First-principles data

r²SCAN run on magnesium titanium nitride (Mg4TiN4) (P-1, No. 2) finished: vibrational free energy (50 K) = 75 meV/atom, vibrational free energy (100 K) = 74 meV/atom, vibrational free energy (200 K) = 69 meV/atom, vibrational free energy (298 K) = 57 meV/atom, vibrational free energy (600 K) = -14 meV/atom, vibrational free energy (1000 K) = -163 meV/atom
r²SCAN+rVV10 run on Sr2ZnAsP (Cmc21) finished: vibrational free energy (50 K) = 27 meV/atom, vibrational free energy (100 K) = 22 meV/atom, vibrational free energy (200 K) = 1 meV/atom, vibrational free energy (298 K) = -32 meV/atom, vibrational free energy (600 K) = -175 meV/atom, vibrational free energy (1000 K) = -425 meV/atom
r²SCAN run on MnAg4Ge2S7 (Cc, No. 9) finished: vibrational free energy (50 K) = 33 meV/atom, vibrational free energy (100 K) = 27 meV/atom, vibrational free energy (200 K) = 4 meV/atom, vibrational free energy (298 K) = -29 meV/atom, vibrational free energy (600 K) = -172 meV/atom, vibrational free energy (1000 K) = -420 meV/atom
r²SCAN+rVV10 run on USb2O6 (C2/m, No. 12) finished: vibrational free energy (50 K) = 60 meV/atom, vibrational free energy (100 K) = 58 meV/atom, vibrational free energy (200 K) = 45 meV/atom, vibrational free energy (298 K) = 25 meV/atom, vibrational free energy (600 K) = -75 meV/atom, vibrational free energy (1000 K) = -263 meV/atom
r²SCAN run on 2H-GaAgO2 (P6_3/mmc, No. 194) finished: vibrational free energy (50 K) = 60 meV/atom, vibrational free energy (100 K) = 58 meV/atom, vibrational free energy (200 K) = 47 meV/atom, vibrational free energy (298 K) = 28 meV/atom, vibrational free energy (600 K) = -67 meV/atom, vibrational free energy (1000 K) = -248 meV/atom
r²SCAN run on Cu7Ag intermetallic (I4/mmm, No. 139) finished: vibrational free energy (50 K) = 29 meV/atom, vibrational free energy (100 K) = 26 meV/atom, vibrational free energy (200 K) = 7 meV/atom, vibrational free energy (298 K) = -23 meV/atom, vibrational free energy (600 K) = -157 meV/atom, vibrational free energy (1000 K) = -396 meV/atom
r²SCAN+U run on strontium manganese iridium oxide (SrMnIrO6) (P312, No. 149) finished: vibrational free energy (50 K) = 69 meV/atom, vibrational free energy (100 K) = 68 meV/atom, vibrational free energy (200 K) = 59 meV/atom, vibrational free energy (298 K) = 42 meV/atom, vibrational free energy (600 K) = -42 meV/atom, vibrational free energy (1000 K) = -210 meV/atom
r²SCAN+rVV10 run on TaCl4F (I-4, No. 82) finished: vibrational free energy (50 K) = 36 meV/atom, vibrational free energy (100 K) = 31 meV/atom, vibrational free energy (200 K) = 10 meV/atom, vibrational free energy (298 K) = -21 meV/atom, vibrational free energy (600 K) = -158 meV/atom, vibrational free energy (1000 K) = -398 meV/atom
r²SCAN run on Ca3SF3 (R-3, No. 148) finished: vibrational free energy (50 K) = 41 meV/atom, vibrational free energy (100 K) = 39 meV/atom, vibrational free energy (200 K) = 27 meV/atom, vibrational free energy (298 K) = 5 meV/atom, vibrational free energy (600 K) = -105 meV/atom, vibrational free energy (1000 K) = -309 meV/atom
r²SCAN run on V3AsTe3 (P6_3/m, No. 176) finished: vibrational free energy (50 K) = 30 meV/atom, vibrational free energy (100 K) = 26 meV/atom, vibrational free energy (200 K) = 7 meV/atom, vibrational free energy (298 K) = -23 meV/atom, vibrational free energy (600 K) = -159 meV/atom, vibrational free energy (1000 K) = -398 meV/atom
r²SCAN run on nickel iron selenide (Ni2FeSe4) (C2/m, No. 12) finished: vibrational free energy (50 K) = 28 meV/atom, vibrational free energy (100 K) = 24 meV/atom, vibrational free energy (200 K) = 4 meV/atom, vibrational free energy (298 K) = -28 meV/atom, vibrational free energy (600 K) = -167 meV/atom, vibrational free energy (1000 K) = -411 meV/atom
r²SCAN+rVV10 run on K3SiTe3 (C2/m, No. 12) finished: vibrational free energy (50 K) = 22 meV/atom, vibrational free energy (100 K) = 14 meV/atom, vibrational free energy (200 K) = -15 meV/atom, vibrational free energy (298 K) = -56 meV/atom, vibrational free energy (600 K) = -224 meV/atom, vibrational free energy (1000 K) = -506 meV/atom
r²SCAN+rVV10 run on ZnB2F8 (C2/c, No. 15) finished: vibrational free energy (50 K) = 83 meV/atom, vibrational free energy (100 K) = 80 meV/atom, vibrational free energy (200 K) = 68 meV/atom, vibrational free energy (298 K) = 50 meV/atom, vibrational free energy (600 K) = -39 meV/atom, vibrational free energy (1000 K) = -209 meV/atom
r²SCAN+rVV10 run on Ga2TeSe2 (I41md) finished: vibrational free energy (50 K) = 27 meV/atom, vibrational free energy (100 K) = 21 meV/atom, vibrational free energy (200 K) = -3 meV/atom, vibrational free energy (298 K) = -38 meV/atom, vibrational free energy (600 K) = -187 meV/atom, vibrational free energy (1000 K) = -446 meV/atom
r²SCAN run on Cd2OS (Cmc2_1, No. 36) finished: vibrational free energy (50 K) = 37 meV/atom, vibrational free energy (100 K) = 32 meV/atom, vibrational free energy (200 K) = 12 meV/atom, vibrational free energy (298 K) = -18 meV/atom, vibrational free energy (600 K) = -152 meV/atom, vibrational free energy (1000 K) = -387 meV/atom
r²SCAN run on B-type Dy2O3 finished: vibrational free energy (50 K) = 56 meV/atom, vibrational free energy (100 K) = 53 meV/atom, vibrational free energy (200 K) = 41 meV/atom, vibrational free energy (298 K) = 21 meV/atom, vibrational free energy (600 K) = -78 meV/atom, vibrational free energy (1000 K) = -267 meV/atom
r²SCAN run on ThIrGa intermetallic (P-62m, No. 189) finished: vibrational free energy (50 K) = 20 meV/atom, vibrational free energy (100 K) = 13 meV/atom, vibrational free energy (200 K) = -13 meV/atom, vibrational free energy (298 K) = -52 meV/atom, vibrational free energy (600 K) = -215 meV/atom, vibrational free energy (1000 K) = -491 meV/atom
r²SCAN+rVV10 run on BiSbTe2S (R3m, No. 160) finished: vibrational free energy (50 K) = 18 meV/atom, vibrational free energy (100 K) = 10 meV/atom, vibrational free energy (200 K) = -20 meV/atom, vibrational free energy (298 K) = -62 meV/atom, vibrational free energy (600 K) = -235 meV/atom, vibrational free energy (1000 K) = -524 meV/atom
r²SCAN run on CaC2O4 (Pmna, No. 53) finished: vibrational free energy (50 K) = 110 meV/atom, vibrational free energy (100 K) = 109 meV/atom, vibrational free energy (200 K) = 100 meV/atom, vibrational free energy (298 K) = 85 meV/atom, vibrational free energy (600 K) = 10 meV/atom, vibrational free energy (1000 K) = -138 meV/atom
r²SCAN+U run on CuCoP2O8 (P2_1/m, No. 11) finished: vibrational free energy (50 K) = 90 meV/atom, vibrational free energy (100 K) = 89 meV/atom, vibrational free energy (200 K) = 82 meV/atom, vibrational free energy (298 K) = 69 meV/atom, vibrational free energy (600 K) = -3 meV/atom, vibrational free energy (1000 K) = -150 meV/atom
r²SCAN run on Pt2AlCrO8 (Immm) finished: vibrational free energy (50 K) = 81 meV/atom, vibrational free energy (100 K) = 80 meV/atom, vibrational free energy (200 K) = 75 meV/atom, vibrational free energy (298 K) = 63 meV/atom, vibrational free energy (600 K) = -5 meV/atom, vibrational free energy (1000 K) = -150 meV/atom
r²SCAN+rVV10 run on Al2TeSe2 (I41md) finished: vibrational free energy (50 K) = 36 meV/atom, vibrational free energy (100 K) = 31 meV/atom, vibrational free energy (200 K) = 11 meV/atom, vibrational free energy (298 K) = -19 meV/atom, vibrational free energy (600 K) = -152 meV/atom, vibrational free energy (1000 K) = -388 meV/atom
r²SCAN run on cadmium osmium oxide (Cd2Os2O7) (Fd-3m, No. 227) finished: vibrational free energy (50 K) = 61 meV/atom, vibrational free energy (100 K) = 59 meV/atom, vibrational free energy (200 K) = 48 meV/atom, vibrational free energy (298 K) = 28 meV/atom, vibrational free energy (600 K) = -68 meV/atom, vibrational free energy (1000 K) = -252 meV/atom
r²SCAN+rVV10 run on h-BN finished: vibrational free energy (50 K) = 156 meV/atom, vibrational free energy (100 K) = 156 meV/atom, vibrational free energy (200 K) = 153 meV/atom, vibrational free energy (298 K) = 147 meV/atom, vibrational free energy (600 K) = 110 meV/atom, vibrational free energy (1000 K) = 18 meV/atom
r²SCAN run on LaSr2SbO6 (P2_1/c, No. 14) finished: vibrational free energy (50 K) = 54 meV/atom, vibrational free energy (100 K) = 52 meV/atom, vibrational free energy (200 K) = 39 meV/atom, vibrational free energy (298 K) = 18 meV/atom, vibrational free energy (600 K) = -84 meV/atom, vibrational free energy (1000 K) = -277 meV/atom
r²SCAN run on barium neodymium zinc oxide (BaNd2ZnO5) (I4/mcm, No. 140) finished: vibrational free energy (50 K) = 48 meV/atom, vibrational free energy (100 K) = 46 meV/atom, vibrational free energy (200 K) = 32 meV/atom, vibrational free energy (298 K) = 9 meV/atom, vibrational free energy (600 K) = -100 meV/atom, vibrational free energy (1000 K) = -302 meV/atom
r²SCAN run on Ag3AsS4 (Pmn2_1, No. 31) finished: vibrational free energy (50 K) = 30 meV/atom, vibrational free energy (100 K) = 23 meV/atom, vibrational free energy (200 K) = -3 meV/atom, vibrational free energy (298 K) = -38 meV/atom, vibrational free energy (600 K) = -190 meV/atom, vibrational free energy (1000 K) = -451 meV/atom
r²SCAN run on In2O5P (P-1, No. 2) finished: vibrational free energy (50 K) = 79 meV/atom, vibrational free energy (100 K) = 77 meV/atom, vibrational free energy (200 K) = 68 meV/atom, vibrational free energy (298 K) = 52 meV/atom, vibrational free energy (600 K) = -32 meV/atom, vibrational free energy (1000 K) = -196 meV/atom
r²SCAN run on Pr2(C2O4)(HPO3)2·4H2O (P-1, No. 2) finished: vibrational free energy (50 K) = 161 meV/atom, vibrational free energy (100 K) = 159 meV/atom, vibrational free energy (200 K) = 150 meV/atom, vibrational free energy (298 K) = 136 meV/atom, vibrational free energy (600 K) = 67 meV/atom, vibrational free energy (1000 K) = -69 meV/atom
r²SCAN run on NiCu intermetallic (P6_3/mmc, No. 194) finished: vibrational free energy (50 K) = 36 meV/atom, vibrational free energy (100 K) = 34 meV/atom, vibrational free energy (200 K) = 19 meV/atom, vibrational free energy (298 K) = -6 meV/atom, vibrational free energy (600 K) = -125 meV/atom, vibrational free energy (1000 K) = -342 meV/atom
r²SCAN run on rubidium chromium oxide (Rb2CrO4) (Pnma, No. 62) finished: vibrational free energy (50 K) = 59 meV/atom, vibrational free energy (100 K) = 54 meV/atom, vibrational free energy (200 K) = 35 meV/atom, vibrational free energy (298 K) = 8 meV/atom, vibrational free energy (600 K) = -113 meV/atom, vibrational free energy (1000 K) = -328 meV/atom
r²SCAN run on Cu4MnSi2S7 (C2) finished: vibrational free energy (50 K) = 44 meV/atom, vibrational free energy (100 K) = 41 meV/atom, vibrational free energy (200 K) = 25 meV/atom, vibrational free energy (298 K) = 1 meV/atom, vibrational free energy (600 K) = -115 meV/atom, vibrational free energy (1000 K) = -328 meV/atom